r2SCAN+rVV10 predicts that a V atom (bonded to O and 3 Cl, and to O of the surface) of intact adsorbed VOCl3 on hydroxylated α-cristobalite SiO2(101) (single silanols, 4.9 OH/nm²) (surface concentration Γ = 0.61 nm⁻²) has a bond length V-O of 1.57 Å, a shortest bond length V-Cl of 2.16 Å, a longest bond length V-Cl of 2.22 Å, a bond length V-O (to the surface) of 2.25 Å and a height above the adsorbate-free surface's top heavy atom of 1.6 Å.